Compound; Case; Functional; Remark; Partial charge of the reacting W atom at the transition state from Bader analysis [e]; Partial charge of the reacting Mo atom at the transition state from Bader analysis [e]; Partial charge of the reacting F atom at the transition state from Bader analysis [e]
bare W(110) slab; "reaction MoF6 → MoF5* + F* at a full inhibitor layer of bis(dimethylamino)dimethylsilane (bound by SiMe2(NMe2)2 → SiC4H12N* + C2H6N*; 1.3 per nm²), lateral cell area: 1.48 nm²"; r2SCAN+rVV10; "an unconfirmed saddle; other bonds change too; the inhibitors move aside, over an unknown barrier"; 0.27; 1.87; -0.71